DFT results

Crystal & Space group & Case & Method & Remark & Result \\
\hline
ordered Hf₀.₂₅Ti₀.₇₅P & P3m1, no. 156 & - & DFT-r2SCAN & - & density 5.74 g cm⁻³; decomposition energy ΔE_d (compound minus competing phases) 7 meV/atom; atomization energy per atom 5.58 eV/atom; DOS at the Fermi level 0.37 per eV per atom \\
Ba3Hg3Sb4 & I-43d & - & DFT-r2SCAN & - & density 7.67 g cm⁻³; decomposition energy ΔE_d (compound minus competing phases) 36 meV/atom; atomization energy per atom 2.53 eV/atom \\
AlZn & P6₃/mmc, no. 194 & - & DFT-r2SCAN & - & magnetic moment 0.00 μ_B/atom \\
AlB₄ & P6/mmm, no. 191 & - & DFT-r2SCAN & - & E_form 0.15 eV/atom \\
LiGaTi2O6 & C2/m & - & DFT-PBEsol & - & density 4.14 g cm⁻³; decomposition energy ΔE_d (compound minus competing phases) 82 meV/atom \\
CdI2-type SiS2 & P-3m1 & carriers: electrons & PBEsol, with HSE06's band energies & - & share of electron resistivity from LA and TA phonon scattering (nearest 5%) 25 %; n-type density-of-states effective mass from HSE06 bands 2.38 m_e \\
NbO₃Rb & Cmcm, no. 63 & - & r²SCANh, of the electrons alone, at long wavelengths & - & birefringence Δn 0.282; real part of the refractive index 1.721 \\
Cu₉SrZn₄ & I4/mcm, no. 140 & - & phonons alone in r²SCAN, at 300 K & - & electron λ_mfp (300 K, r2SCAN) 10.9 nm \\
Te8S & C2 & temperature: 300, bands: hse06, doping: 19 & Boltzmann transport at a constant relaxation time (r²SCAN's bands fitted to HSE06's, with spin-orbit coupling) & - & Seebeck coefficient at room temperature and a hole concentration of 10¹⁹ cm⁻³ in the constant relaxation time approximation 274 uV/K; hole inertial (conductivity) effective mass at room temperature for p = 10¹⁹ cm⁻³ 0.28 m_e; N_v*K* (p-type, 10¹⁹ cm⁻³, 300 K) 5.1; maximum p-type power factor at room temperature (τ = 10 fs) 31.7 μW/(cm K²); doping-optimized p-type power factor along the most favorable axis at room temperature for a 10 fs scattering time 73.2 μW/(cm K²); p-type power factor anisotropy at room temperature (best-axis peak over worst-axis value at the same doping) 8.1 \\
AlC₂P & I4̄2d, no. 122 & temperature: 300 & Boltzmann equation in the hybrid HSE06 & - & average lattice thermal conductivity at room temperature from the Boltzmann transport equation (HSE06) 244.67 W/(m·K); smallest eigenvalue of the HSE06 κ_l tensor at room temperature 234.8 W/(m·K); highest-to-lowest directional ratio of lattice thermal conductivity κ_l at room temperature obtained by solving the BTE with HSE06 1.06; HSE06 mean relative line width of the phonon modes at room temperature from the Peierls-Boltzmann equation 0.18 %; wave-like tunneling fraction of κ_L at room temperature from the Boltzmann transport equation with HSE06 0.26 % \\
RhScTe & F4̄3m, no. 216 & - & DFT-HSE06 & - & computed band gap 1.07 eV \\
Cu₂HgS₄Ti (111) surface & P4̄2m, no. 111 & - & DFT-r2SCAN & - & surface energy γ 0.44 J m⁻² \\
MgO₃Zn₂ & P6₃mc, no. 186 & temperature: 300 & Boltzmann equation in PET-MAD, on a structure that the potential relaxed and DFT didn't & - & average lattice thermal conductivity at room temperature from the Boltzmann transport equation with a machine-learned potential 38.15 W/(m·K); largest principal value of the lattice thermal conductivity tensor at room temperature (machine learning interatomic potential, phonon BTE) 42.30 W/(m·K); κ_L along the lowest-κ direction at room temperature (MLIP, BTE) 29.85 W/(m·K); κ_ph anisotropy ratio (max/min, 300 K, MLFF + BTE) 1.42; average isotopically pure lattice thermal conductivity at room temperature (BTE, machine-learning potential) 41.83 W/(m·K); mean frequency-normalised phonon linewidth at room temperature from MLIP-based Boltzmann transport 0.79 % \\
BeSi₃V₂ (001) surface & C222₁, no. 20 & - & DFT-r2SCAN & - & surface energy γ 2.21 J m⁻² \\
NaNbO₂ & P6̄m2, no. 187 & temperature: 300 & Boltzmann equation in PET-MAD, on a structure that the potential relaxed and DFT didn't & - & coherence fraction κ_C/κ_L at room temperature (MLIP, BTE) 0.35 %; proportion of heat-carrying phonon scattering due to 4-phonon interactions at room temperature (Peierls-Boltzmann equation, machine-learning force field) 7.3 %; mean free path above which phonons carry half of the heat at room temperature (Boltzmann transport, machine-learned potential) 52.2 nm; a-axis lattice thermal conductivity at room temperature (BTE, machine-learned potential) 39.67 W/(m·K); lattice thermal conductivity along the b axis at room temperature from the Boltzmann transport equation with a machine-learning potential 39.67 W/(m·K); c-axis κ_lat at room temperature from Boltzmann transport with a machine-learned force field 10.42 W/(m·K) \\
Si₂Te₃ (001) surface & Cm, no. 8 & - & DFT-r2SCAN & - & surface energy γ 0.02 J m⁻² \\
chalcopyrite In₀.₅Ga₀.₅P & I4̄2d, no. 122 & carriers: holes & PBEsol, with HSE06's band energies & - & acoustic-phonon contribution to the hole resistivity, to the nearest 5% 20 %; hole density-of-states effective mass (HSE06 bands) 0.79 m_e \\
BaP₁₂Ru₄ & Im3̄, no. 204 & - & DFT-r2SCAN & - & K_0 164 GPa \\
Ca₂Ge₂Mg & P4/mbm, no. 127 & - & DFT-r2SCAN & - & largest atom-resolved magnetic moment 0.04 μB; saturation magnetisation μ_0M_s 0.04 T; Fermi-level spin polarization magnitude 23 % \\
NiMnO2F2 & P2/c & - & r²SCAN+U & without scattering by spins & a-axis lattice thermal conductivity κ_lat at room temperature (r2SCAN+U, phonon BTE) 13.34 W/(m·K); b-axis lattice thermal conductivity κ_l at room temperature from Boltzmann transport theory at the r²SCAN+U level 13.95 W/(m·K); c-axis lattice thermal conductivity at room temperature from the Boltzmann transport equation with r2SCAN+U 19.23 W/(m·K); lattice thermal conductivity along the most conductive direction at room temperature (BTE, r2SCAN+U) 19.25 W/(m·K); average κ_L at room temperature without isotope scattering (r2SCAN+U, phonon BTE) 15.71 W/(m·K) \\
alpha-Cu3V2O8 & P-1 & - & Meep, on r²SCAN+U with the gap of HSE06 & - & extinction ratio of the wire-grid polariser at a wavelength of 193 nm 32.3 dB; pass-axis transmittance of the wire grid at 193 nm 28 % \\
Bi₂FO₃ & Amm2, no. 38 & - & r²SCAN+rVV10 & - & magnetic moment 0.00 μ_B/atom \\
AlGa₁₂Os₄ & C2/m, no. 12 & - & DFT-r2SCAN & - & atomic volume 15.5 A^3/atom \\
Br₄Cl₆Cs₄Mg₃ & Cmce, no. 64 & - & DFT-r2SCAN & - & optical dielectric constant 2.66; lowest optical phonon frequency ω_opt(Γ) 24 cm^-1; wavenumber of the highest vibrational mode at the Brillouin zone center with TO–LO splitting 342 cm^-1 \\